Calculated properties

According to r2SCAN, Si substituting for Al at the Σ3 (112)[1-10] symmetric tilt grain boundary in CsCl-type IrAl (substituting on the most open Al site, one solute atom per 0.88 nm²) (remark: not checked against measurements) has a segregation energy from a substitutional site in bulk IrAl (negative if bound) of -0.17 eV.